DFT results

At the DD-r2SCAN level, boron on the carbon site in 4H-CSi (P63mc) (at a cubic (k) C lattice site, total spin moment 2 μB in the +1 charge state and 1 μB in the 0 charge state) shows an ε(+/0) − Ev of 0.23 eV and an Ec − ε(+/0) of 3.27 eV. According to dielectric-dependent range-separated hybrid r2SCAN, substitutional Ta at the Mo site in a freestanding 2H-MoS2 monolayer under a tensile biaxial strain of 2% (remark: such values missed their lab check) has an ε(0/-) − Ev of 0.87 eV, an Ec − ε(0/-) of 1.37 eV and a Fermi-level position of the 0/-1 charge-state transition, with the vacuum level as zero of -5.64 eV.